First-principles data

Task: estimate the HSE06 result for orthorhombic lithium niobium oxide (Li3NbO4) (space group Pmn21, No. 31).
Answer: calculated energy band gap 7.13 eV